- rhombohedral La<sub>2</sub>PbI<sub>2</sub> in R-3m: r2SCAN+D3(BJ) hole conductivity effective mass (directional harmonic mean) 0.669 m0
- monoclinic UB<sub>2</sub>O<sub>6</sub> in C2/c, atomically thin sheet, 1-layer-thick film: r2SCAN+D4 hole conductivity effective mass (directional harmonic mean) 4.249 m0